DFT results

| crystal | space group | measured | theory | result |
|---|---|---|---|---|
| AlGa3N2P2 | P3m1 | - | PET-OMAD-S (machine-learned potential) | Hill-averaged shear modulus G$_H$ 52.74 GPa; Young's modulus (Voigt–Reuss–Hill average) 136.3 GPa; C$_{11}$ 169.4 GPa; C$_{12}$ 72.79 GPa; C$_{13}$ 64.83 GPa; C$_{33}$ 250.6 GPa |
| Ga3Al2As3Sb2 | I-4m2 | - | SevenNet-0 (machine-learned potential) | Hill-averaged shear modulus G$_H$ 20.18 GPa; Young's modulus (Voigt–Reuss–Hill average) 53.41 GPa; C$_{11}$ 80.02 GPa; C$_{12}$ 29.45 GPa; C$_{13}$ 40.27 GPa; C$_{33}$ 73.49 GPa |
| Ti2GaAl | Pmmm | - | MACE-MPA-0 (machine-learned potential) | Hill-averaged shear modulus G$_H$ 70.32 GPa; Young's modulus (Voigt–Reuss–Hill average) 176.8 GPa |
| Cu3Au-type PdAu$_3$ | - | - | PET-OMAD-S (machine-learned potential) | Hill-averaged shear modulus G$_H$ 33.49 GPa; Young's modulus (Voigt–Reuss–Hill average) 94.32 GPa; mixing enthalpy (reference states: Pd and Au, both in space group Fm$\bar{3}$m) -79.92 meV/atom; Poisson's ratio (Voigt–Reuss–Hill average) 0.408; longitudinal sound speed in the polycrystalline material 3.485 km/s; speed of sound (shear waves, polycrystal) 1.372 km/s |
| Al$_3$GaAs$_4$ | P$\bar{4}$3m | - | GFN1-xTB (tight binding) | Hill-averaged shear modulus G$_H$ 28.26 GPa; Young's modulus (Voigt–Reuss–Hill average) 73.98 GPa; ΔH$_{mix}$ relative to GaAs (F$\bar{4}$3m) and AlAs (F$\bar{4}$3m) -22.50 meV/atom; Poisson's ratio (Voigt–Reuss–Hill average) 0.309; empirically estimated Vickers hardness 4.267 GPa; longitudinal sound speed in the polycrystalline material 4.931 km/s |
| ilmenite LiNbO$_3$ | - | LiNbO3 (R3c): Young's modulus = 170 GPa; LiNbO3 (trigonal, R3c): shear modulus = 66.2 GPa (single crystal, 293 K, Hill average of single-crystal constants, adiabatic, resonance) | DFT-PBE | Hill-averaged shear modulus G$_H$ 34.03 GPa; Young's modulus (Voigt–Reuss–Hill average) 89.72 GPa; C$_{11}$ 206.6 GPa; C$_{12}$ 99.87 GPa; C$_{13}$ 16.93 GPa; C$_{33}$ 119.6 GPa |
| AgPt | P4/mmm | - | EAM (force field) | Hill-averaged shear modulus G$_H$ 53.27 GPa; Young's modulus (Voigt–Reuss–Hill average) 146.3 GPa; Poisson's ratio (Voigt–Reuss–Hill average) 0.373; longitudinal sound speed in the polycrystalline material 4.003 km/s; speed of sound (shear waves, polycrystal) 1.801 km/s; Debye temperature from elastic constants 243.5 K |
| CoCu | P$\bar{3}$m1 | - | MEAM (force field) | Hill-averaged shear modulus G$_H$ 65.34 GPa; Young's modulus (Voigt–Reuss–Hill average) 174.5 GPa; C$_{11}$ 285.4 GPa; C$_{12}$ 135.8 GPa; C$_{13}$ 119.8 GPa; C$_{33}$ 270.8 GPa |
| Sc | Fm$\bar{3}$m | Sc (hcp, α, P63/mmc): Poisson's ratio = 0.279 (298 K); Sc (α, close-packed hexagonal, P63/mmc): shear modulus = 29.1 GPa (300 K); Sc (α, hcp, P63/mmc): Young's modulus = 75.2 GPa (300 K) | MACE-MPA-0 (machine-learned potential) | Hill-averaged shear modulus G$_H$ 26.12 GPa; Young's modulus (Voigt–Reuss–Hill average) 66.56 GPa; C$_{11}$ 65.41 GPa; C$_{12}$ 41.01 GPa; C$_{44}$ 43.22 GPa; Poisson's ratio (Voigt–Reuss–Hill average) 0.274 |
| Al$_6$PSb$_3$As$_2$ | Pm | - | PET-OMat-S (machine-learned potential) | Hill-averaged shear modulus G$_H$ 33.06 GPa; Young's modulus (Voigt–Reuss–Hill average) 83.45 GPa; ω$_{max}$(Γ) of the simulation cell 376.7 cm⁻¹; ΔH$_{mix}$ relative to Al$_6$PAs$_5$ (Pm) and Al$_6$PSb$_5$ (Pm) 21.80 meV/atom; Poisson's ratio (Voigt–Reuss–Hill average) 0.262; empirically estimated Vickers hardness 4.992 GPa |
| RuFe$_2$Ni | P4/mmm | - | PET-OMat-S (machine-learned potential) | Hill-averaged shear modulus G$_H$ 52.92 GPa; Young's modulus (Voigt–Reuss–Hill average) 143.2 GPa; C$_{11}$ 195.2 GPa; C$_{12}$ 170.0 GPa; C$_{13}$ 134.3 GPa; C$_{33}$ 201.9 GPa |
| Sn$_4$S$_7$Se | Pm | - | PET-MAD-S 1.6+D3(BJ) (machine-learned potential) | Hill-averaged shear modulus G$_H$ 22.18 GPa; Young's modulus (Voigt–Reuss–Hill average) 56.01 GPa; Poisson's ratio (Voigt–Reuss–Hill average) 0.263 |
| Ga$_4$AsN$_3$ | P$\bar{4}$3m | - | PET-OMAD-S (machine-learned potential) | Hill-averaged shear modulus G$_H$ 67.50 GPa; Young's modulus (Voigt–Reuss–Hill average) 173.1 GPa; ΔH$_{mix}$ relative to GaAs (F$\bar{4}$3m) and GaN (F$\bar{4}$3m) 272.4 meV/atom |
| WCrP$_2$ | P3m1 | - | PET-OMat-S (machine-learned potential) | Hill-averaged shear modulus G$_H$ 129.0 GPa; Young's modulus (Voigt–Reuss–Hill average) 318.1 GPa; C$_{11}$ 287.4 GPa; C$_{12}$ 97.18 GPa; C$_{13}$ 162.9 GPa; C$_{33}$ 446.2 GPa |
| Mn$_2$CoNi | P4/mmm | - | MACE-MPA-0 (machine-learned potential) | Hill-averaged shear modulus G$_H$ 82.82 GPa; Young's modulus (Voigt–Reuss–Hill average) 212.2 GPa; C$_{11}$ 215.6 GPa; C$_{12}$ 143.0 GPa; C$_{13}$ 125.9 GPa; C$_{33}$ 231.2 GPa |
| Mg$_4$ZnCdO$_6$ | Pm | - | DFT-r2SCAN | Hill-averaged shear modulus G$_H$ 95.74 GPa; Young's modulus (Voigt–Reuss–Hill average) 240.6 GPa; ω$_{max}$(Γ) of the simulation cell 619.2 cm⁻¹; ΔH$_{mix}$ relative to Mg$_2$ZnO$_3$ (P21/m) and Mg$_2$CdO$_3$ (P21/m) 16.07 meV/atom; Poisson's ratio (Voigt–Reuss–Hill average) 0.257; longitudinal sound speed in the polycrystalline material 7.561 km/s |
| Sc2In3AlN6 | P3m1 | - | PET-MAD-S 1.6 (machine-learned potential) | Hill-averaged shear modulus G$_H$ 122.1 GPa; Young's modulus (Voigt–Reuss–Hill average) 305.9 GPa; C$_{11}$ 385.0 GPa; C$_{12}$ 137.0 GPa; C$_{13}$ 97.30 GPa; C$_{33}$ 425.0 GPa |
| InGa$_3$PSb$_3$ | Pm | - | MACE-MPA-0 (machine-learned potential) | Hill-averaged shear modulus G$_H$ 23.97 GPa; Young's modulus (Voigt–Reuss–Hill average) 61.80 GPa; ω$_{max}$(Γ) of the simulation cell 303.8 cm⁻¹; ΔH$_{mix}$ relative to Ga$_4$PSb$_3$ (Amm2) and In$_4$PSb$_3$ (Amm2) 10.77 meV/atom; Poisson's ratio (Voigt–Reuss–Hill average) 0.289; empirically estimated Vickers hardness 3.620 GPa |
| GaPb$_2$Sn$_2$ | P2/c | - | PET-OMat-S (machine-learned potential) | Hill-averaged shear modulus G$_H$ 8.80 GPa; Young's modulus (Voigt–Reuss–Hill average) 24.69 GPa |
| AgPd3 | Pm-3m | - | EAM (force field) | Hill-averaged shear modulus G$_H$ 43.01 GPa; Young's modulus (Voigt–Reuss–Hill average) 119.1 GPa; mixing enthalpy (reference states: Ag and Pd, both in space group Fm$\bar{3}$m) 55.25 meV/atom; Poisson's ratio (Voigt–Reuss–Hill average) 0.384; longitudinal sound speed in the polycrystalline material 4.427 km/s; speed of sound (shear waves, polycrystal) 1.918 km/s |
| Bi$_4$Sb$_2$Te$_9$ | C2/m | - | PET-MAD-S 1.6+D3(BJ) (machine-learned potential) | Hill-averaged shear modulus G$_H$ 15.52 GPa; Young's modulus (Voigt–Reuss–Hill average) 39.32 GPa |
| Mg$_2$Zn$_2$SiGeO$_8$ | Imm2 | - | rigid-ion Morse (force field) | Hill-averaged shear modulus G$_H$ 91.69 GPa; Young's modulus (Voigt–Reuss–Hill average) 235.2 GPa; ω$_{max}$(Γ) of the simulation cell 902.0 cm⁻¹; ΔH$_{mix}$ relative to MgZnSiO$_4$ (Imma) and MgZnGeO$_4$ (Imma) 4.854 meV/atom; Poisson's ratio (Voigt–Reuss–Hill average) 0.283; longitudinal sound speed in the polycrystalline material 7.862 km/s |
| BaSrCa$_2$Ti$_4$O$_{12}$ | I4/mmm | - | rigid-ion Morse (force field) | Hill-averaged shear modulus G$_H$ 94.66 GPa; Young's modulus (Voigt–Reuss–Hill average) 239.6 GPa; ω$_{max}$(Γ) of the simulation cell 871.6 cm⁻¹ |
| Fe$_3$Ni$_2$ | C2/m | Fe0.60Ni0.40 (alloy, Fm-3m): shear modulus = 72 GPa (paramagnetic-state modulus) | EAM (force field) | Hill-averaged shear modulus G$_H$ 43.04 GPa; Young's modulus (Voigt–Reuss–Hill average) 117.1 GPa; Poisson's ratio (Voigt–Reuss–Hill average) 0.361; longitudinal sound speed in the polycrystalline material 4.873 km/s; speed of sound (shear waves, polycrystal) 2.275 km/s; Debye temperature from elastic constants 339.0 K |